Computed values

At the transition-state theory on HSE06-D3(BJ)//r2SCAN+rVV10 level, the reaction O-H* + Mo(PhEt)2 → O-Mo(PhEt)(PhEt·H)* (Mo(PhEt)2 = bis(ethylbenzene)molybdenum) at a full inhibitor layer of (dimethylamino)trimethylsilane (bound by SiMe3(NMe2) + H* → SiC3H9* + C2H7N; 2.8 per nm²) on amorphous SiO₂ with 4.1 OH/nm² (cell footprint 1.45 nm², gas pressure set to 10 Pa) (remark: not checked against measurements; a spectator ligand has slipped on or left its metal; an unconfirmed saddle; one patch of a glass that a learned potential made; the product can fall back, so it assumes a further step that takes 1 s; the slab has a lower form; with estimated vibrations) shows a log10 of the net rate per site in s⁻¹ at 150 °C, ignoring competing reactions of -48.9, a log10 of the net rate per site in s⁻¹ at 250 °C, ignoring competing reactions of -42.6 and a log10 of the net rate per site in s⁻¹ at 350 °C, ignoring competing reactions of -38.3.
At the RPA@PBEsol//r2SCAN+rVV10 level, AlCl₃ on 1 ML CH₃-capped Si(111) (one CH₃ atop each top Si) (0.87 intact molecules per nm²) (remark: not checked against measurements; counts from the monomer, though the vapour can be largely dimers) shows an E_slab+ads − E_slab − E_ads,free of -0.39 eV.
At the CCSD(T) with measured sublimation enthalpies level, the reaction MoH2Cp2(g) + 2 NH3(g) → Mo(s) + 4 C2H4(g) + 2 HCN(g) shows a ΔH_rxn(298 K) of 2.94 eV.
At the r2SCAN+rVV10 level, RuCp2 adsorbed on bare amorphous InGaZnO4 (0.86 intact molecules per nm²) (remark: one small patch, and a learned potential made the glass; a bond of the surface opens) shows a net atoms-in-molecules (Bader) charge on the adsorbate of 0.34 e and a vacuum level shift upon adsorption of -1.81 eV.
According to r2SCAN ΔSCF on r2SCAN+rVV10 geometries, a surface Ru atom (bonded to H and 9 Ru; level with the adsorbate-free surface's top heavy atom; one of 2 alike) beside the adsorbed product of the step NH2* → NH* + H* (earlier: NH2 is adsorbed alone) on clean Ru(0001) (θ = 0.99 nm⁻²) (remark: the product may have lower forms) has a Ru 3d5/2 binding energy (referenced to the Fermi level, calibrated to one measured line) of 279.72 eV, a ruthenium 3d5/2 core-electron binding energy shift (ΔCEBE) from the same level in the substrate of -0.28 eV, an initial-state contribution to the Ru 3d5/2 core-level shift relative to the substrate peak of -0.21 eV and a final-state relaxation term in BE(Ru 3d5/2) − BE(substrate Ru 3d5/2) of -0.07 eV.
At the r2SCAN ΔSCF on r2SCAN+rVV10 geometries level, a C atom (in C8H11O2Si; bonded to 2 C and Si) of the adsorbed product of the step O-H* + SiPh(OMe)3 → O-SiPh(OMe)2* + MeOH on surface-hydroxylated m-HfO₂(-111) (2.3 OH_t and 2.3 OH_br per nm²) (θ = 0.76 nm⁻²) (remark: not checked against measurements; the product may have lower forms) shows a core-level C 1s binding-energy shift (relative to C bonded to 2 C and Si in gaseous SiPh(OMe)3) of -0.93 eV, an initial-state part of the C 1s shift (relative to C bonded to 2 C and Si in gaseous SiPh(OMe)3) of -0.01 eV and a final-state (screening) part of the C 1s shift (relative to C bonded to 2 C and Si in gaseous SiPh(OMe)3) of -0.92 eV.